Formula; Symmetry; Functional; Result
ScIn3Bi2O4; Amm2, orthorhombic; r2SCAN; mean bond length at the In site for 4-fold coordination 2.190 angstrom
In2AlTe3; C2/m, monoclinic; HSE06+D3; mean bond length at the In site for 4-fold coordination 2.821 angstrom
Ag4Al3InSe8; C2, monoclinic; HSE06; "mean bond length at the In site for 4-fold coordination 2.585 angstrom; mean bond length at the Al site for 4-fold coordination 2.403 angstrom"
In3Ga4AlAs8; Pm, monoclinic; HSE06; mean bond length at the In site for 4-fold coordination 2.601 angstrom
YInGa2Al2N6; C2, monoclinic; PBEsol; "mean bond length at the In site for 4-fold coordination 2.155 angstrom; mean bond length at the Y site for 4-fold coordination 2.198 angstrom"
Y2Co2In; C2/c, monoclinic; r2SCAN; mean bond length at the In site for 4-fold coordination 2.720 angstrom
InGaAlAsSb2; P1; r2SCAN; mean bond length at the In site for 4-fold coordination 2.745 angstrom
ScIn2Ga4AlAs8; Pm, monoclinic; HSE06; "mean bond length at the In site for 4-fold coordination 2.599 angstrom; mean bond length at the Sc site for 4-fold coordination 2.609 angstrom"
InGa4AlP4Sb2; Cm; r2SCAN; "mean bond length at the In site for 4-fold coordination 2.594 angstrom; mean bond length at the Ga site for 4-fold coordination 2.469 angstrom"
InGa3TeSe2S; Pm, monoclinic; r2SCAN+D3(BJ); "mean bond length at the In site for 4-fold coordination 2.658 angstrom; mean bond length at the Ga site for 4-fold coordination 2.483 angstrom"
In3Ga2AlP4Sb2; Cm, monoclinic; r2SCAN; "mean bond length at the In site for 4-fold coordination 2.613 angstrom; mean bond length at the Ga site for 4-fold coordination 2.496 angstrom"
AlIn4P2Sb3; Cm, monoclinic; r2SCAN; "mean bond length at the In site for 4-fold coordination 2.722 angstrom; mean bond length at the Al site for 4-fold coordination 2.580 angstrom"
YIn2GaAl3N7; Cm, monoclinic; HSE06; "mean bond length at the In site for 4-fold coordination 2.144 angstrom; mean bond length at the Y site for 4-fold coordination 2.211 angstrom"